DFT results

self-diffusion along the Σ9 (221)[1-10] symmetric tilt GB in fcc Cu was studied in DFT (r2SCAN) (remark: this method missed its lab check), where its vacancy migration barrier along [1-10] (Cu vacancy) equals 0.26 eV, its vacancy migration barrier along [11-4] (Cu vacancy) equals 0.26 eV, its self-interstitial migration barrier along [1-10] (Cu) equals 0.24 eV and its self-interstitial migration barrier along [11-4] (Cu) equals 0.40 eV.